Simulation summary

ZnCaPF (space group No. 129); r2SCAN; Ca root mean square displacement (1D RMSD) at 0 K: 0.052 Å; Zn root mean square displacement (1D RMSD) at 0 K: 0.047 Å; P root mean square displacement (1D RMSD) at 0 K: 0.050 Å; F root mean square displacement (1D RMSD) at 0 K: 0.061 Å
Heusler SnPd2Lu; r2SCAN; Lu root mean square displacement (1D RMSD) at 0 K: 0.034 Å; Pd root mean square displacement (1D RMSD) at 0 K: 0.048 Å; Sn root mean square displacement (1D RMSD) at 0 K: 0.037 Å
La4Ba3O9 (space group No. 146); r2SCAN; Ba root mean square displacement (1D RMSD) at 0 K: 0.042 Å; La root mean square displacement (1D RMSD) at 0 K: 0.034 Å; O root mean square displacement (1D RMSD) at 0 K: 0.071 Å
Al11O15N (space group No. 1); r2SCAN; Al root mean square displacement (1D RMSD) at 0 K: 0.042 Å; O root mean square displacement (1D RMSD) at 0 K: 0.049 Å; N root mean square displacement (1D RMSD) at 0 K: 0.046 Å
Mo4GdNa5O16 (space group No. 88); r2SCAN; Na root mean square displacement (1D RMSD) at 0 K: 0.068 Å; Gd root mean square displacement (1D RMSD) at 0 K: 0.032 Å; Mo root mean square displacement (1D RMSD) at 0 K: 0.037 Å; O root mean square displacement (1D RMSD) at 0 K: 0.064 Å
red zinc diphosphide; r2SCAN; Zn root mean square displacement (1D RMSD) at 0 K: 0.045 Å; P root mean square displacement (1D RMSD) at 0 K: 0.047 Å
LaBN2 (space group No. 2); r2SCAN; La root mean square displacement (1D RMSD) at 0 K: 0.033 Å; B root mean square displacement (1D RMSD) at 0 K: 0.051 Å; N root mean square displacement (1D RMSD) at 0 K: 0.056 Å
Co2HfAl (space group Fm-3m); r2SCAN; Co root mean square displacement (1D RMSD) at 0 K: 0.039 Å; Hf root mean square displacement (1D RMSD) at 0 K: 0.027 Å; Al root mean square displacement (1D RMSD) at 0 K: 0.047 Å
In3Ir (space group No. 62); r2SCAN; Ir root mean square displacement (1D RMSD) at 0 K: 0.031 Å; In root mean square displacement (1D RMSD) at 0 K: 0.040 Å
Nd3Si2S8I (space group No. 15); r2SCAN; Nd root mean square displacement (1D RMSD) at 0 K: 0.038 Å; Si root mean square displacement (1D RMSD) at 0 K: 0.047 Å; S root mean square displacement (1D RMSD) at 0 K: 0.053 Å; I root mean square displacement (1D RMSD) at 0 K: 0.047 Å
Sr(OH)2·H2O (space group No. 26); r2SCAN+rVV10; Sr root mean square displacement (1D RMSD) at 0 K: 0.042 Å; O root mean square displacement (1D RMSD) at 0 K: 0.070 Å; H root mean square displacement (1D RMSD) at 0 K: 0.141 Å
IrInBiO6 (space group No. 163); r2SCAN; Bi root mean square displacement (1D RMSD) at 0 K: 0.034 Å; In root mean square displacement (1D RMSD) at 0 K: 0.036 Å; Ir root mean square displacement (1D RMSD) at 0 K: 0.028 Å; O root mean square displacement (1D RMSD) at 0 K: 0.059 Å
Ca3GeN (space group Pm-3m); r2SCAN; Ca root mean square displacement (1D RMSD) at 0 K: 0.055 Å; Ge root mean square displacement (1D RMSD) at 0 K: 0.051 Å; N root mean square displacement (1D RMSD) at 0 K: 0.059 Å
vacancy-ordered double perovskite rubidium hexabromopalladate (space group No. 225); r2SCAN+rVV10; Rb root mean square displacement (1D RMSD) at 0 K: 0.058 Å; Pd root mean square displacement (1D RMSD) at 0 K: 0.038 Å; Br root mean square displacement (1D RMSD) at 0 K: 0.054 Å
silver trifluoride (space group No. 62); r2SCAN; Ag root mean square displacement (1D RMSD) at 0 K: 0.035 Å; F root mean square displacement (1D RMSD) at 0 K: 0.072 Å
L12 InPt3; r2SCAN; Pt root mean square displacement (1D RMSD) at 0 K: 0.031 Å; In root mean square displacement (1D RMSD) at 0 K: 0.035 Å
Sc2GeSe (space group R-3m); r2SCAN; Sc root mean square displacement (1D RMSD) at 0 K: 0.046 Å; Ge root mean square displacement (1D RMSD) at 0 K: 0.039 Å; Se root mean square displacement (1D RMSD) at 0 K: 0.040 Å
W2CaO6 (space group No. 12); r2SCAN+U; Ca root mean square displacement (1D RMSD) at 0 K: 0.050 Å; W root mean square displacement (1D RMSD) at 0 K: 0.029 Å; O root mean square displacement (1D RMSD) at 0 K: 0.056 Å
CH5B9Br5Cs (space group No. 129); r2SCAN+rVV10; Cs root mean square displacement (1D RMSD) at 0 K: 0.057 Å; B root mean square displacement (1D RMSD) at 0 K: 0.063 Å; C root mean square displacement (1D RMSD) at 0 K: 0.065 Å; H root mean square displacement (1D RMSD) at 0 K: 0.140 Å; Br root mean square displacement (1D RMSD) at 0 K: 0.057 Å
KSnC2O4F (space group No. 14); r2SCAN+rVV10; K root mean square displacement (1D RMSD) at 0 K: 0.063 Å; Sn root mean square displacement (1D RMSD) at 0 K: 0.044 Å; C root mean square displacement (1D RMSD) at 0 K: 0.059 Å; O root mean square displacement (1D RMSD) at 0 K: 0.071 Å; F root mean square displacement (1D RMSD) at 0 K: 0.073 Å
Ag3AuSe2 (space group I4132); r2SCAN; Ag root mean square displacement (1D RMSD) at 0 K: 0.051 Å; Au root mean square displacement (1D RMSD) at 0 K: 0.043 Å; Se root mean square displacement (1D RMSD) at 0 K: 0.048 Å
Sn2NiLa (space group No. 63); r2SCAN; La root mean square displacement (1D RMSD) at 0 K: 0.037 Å; Ni root mean square displacement (1D RMSD) at 0 K: 0.045 Å; Sn root mean square displacement (1D RMSD) at 0 K: 0.038 Å
liberite (lithium beryllium silicate); r2SCAN; Li root mean square displacement (1D RMSD) at 0 K: 0.078 Å; Be root mean square displacement (1D RMSD) at 0 K: 0.058 Å; Si root mean square displacement (1D RMSD) at 0 K: 0.040 Å; O root mean square displacement (1D RMSD) at 0 K: 0.052 Å
PtTe (space group R-3m); r2SCAN+rVV10; Pt root mean square displacement (1D RMSD) at 0 K: 0.031 Å; Te root mean square displacement (1D RMSD) at 0 K: 0.036 Å
Zn2HgMgS4 (space group No. 121); r2SCAN; Mg root mean square displacement (1D RMSD) at 0 K: 0.059 Å; Hg root mean square displacement (1D RMSD) at 0 K: 0.043 Å; Zn root mean square displacement (1D RMSD) at 0 K: 0.049 Å; S root mean square displacement (1D RMSD) at 0 K: 0.051 Å
double perovskite CrFeLa2O6 (space group No. 14); r2SCAN+U; La root mean square displacement (1D RMSD) at 0 K: 0.033 Å; Fe root mean square displacement (1D RMSD) at 0 K: 0.037 Å; Cr root mean square displacement (1D RMSD) at 0 K: 0.035 Å; O root mean square displacement (1D RMSD) at 0 K: 0.057 Å
ε-Cu15Si4; r2SCAN; Cu root mean square displacement (1D RMSD) at 0 K: 0.045 Å; Si root mean square displacement (1D RMSD) at 0 K: 0.048 Å
CuBaSi2P3 (space group No. 11); r2SCAN; Ba root mean square displacement (1D RMSD) at 0 K: 0.044 Å; Cu root mean square displacement (1D RMSD) at 0 K: 0.054 Å; Si root mean square displacement (1D RMSD) at 0 K: 0.050 Å; P root mean square displacement (1D RMSD) at 0 K: 0.052 Å
K2IBr (space group No. 166); r2SCAN+rVV10; K root mean square displacement (1D RMSD) at 0 K: 0.068 Å; I root mean square displacement (1D RMSD) at 0 K: 0.052 Å; Br root mean square displacement (1D RMSD) at 0 K: 0.058 Å
Zn17Y2 (space group No. 166); r2SCAN; Y root mean square displacement (1D RMSD) at 0 K: 0.039 Å; Zn root mean square displacement (1D RMSD) at 0 K: 0.046 Å
monoclinic silicon pyrophosphate; r2SCAN; Si root mean square displacement (1D RMSD) at 0 K: 0.040 Å; P root mean square displacement (1D RMSD) at 0 K: 0.036 Å; O root mean square displacement (1D RMSD) at 0 K: 0.054 Å
YAgOTe (space group P4/nmm); r2SCAN; Ag root mean square displacement (1D RMSD) at 0 K: 0.048 Å; Y root mean square displacement (1D RMSD) at 0 K: 0.038 Å; O root mean square displacement (1D RMSD) at 0 K: 0.055 Å; Te root mean square displacement (1D RMSD) at 0 K: 0.040 Å